Compound & Symmetry & Case & Theory & Remark & Workfunction [eV] \\
\hline
ScAuAgGa & F-43m & (110) surface, 9.2 Å film & vdW-DF & - & 3.70 \\
Y₃IrAg₂(101̄0) surface & P3̄m1, #164 & 17.1 Å thick layer & vdW-DF-C09 & - & 2.86 \\
Fe2Co3 & R-3m & (10-11) surface, 4.2 Å film & DFT (LDA) & not the ground state & 4.48 \\
RuB2 & - & (110) film, about 7 Å thick, with Al for the outermost B & DFT-PBEsol & - & 3.82 \\
Pd₆Cu₂Ge(100) surface & C2/m, #12 & 8.0 Å thick layer & HISS & - & 4.63 \\
AgCuF3 & Pnma & (100) surface, 8.3 Å film & DFT-PBEsol & - & 6.35 \\
Mg₃Y₂Cu(101̄0) surface & P6₃/mmc, #194 & 5.1 Å thick layer & DFT-PBEsol & - & 3.28 \\
Mn5Ni & P-62m & (10-10) surface, 11.1 Å film & DFT-PBEsol & doubtful & 3.85 \\
VMo(110) surface & P4/nmm, #129 & 10.8 Å thick layer & DFT (LDA) & - & 5.13 \\
AuCu₂(110) surface & I4/mmm, #139 & 8.6 Å thick layer & HISS+SOC & - & 4.88 \\
In₂BiTe(001) surface & Cmcm, #63 & 6.1 Å thick layer & DFT-PBEsol & - & 4.53 \\
TiV2Si6 & C222 & (001) surface, 6.4 Å film & DFT-HSE06 & - & 3.98 \\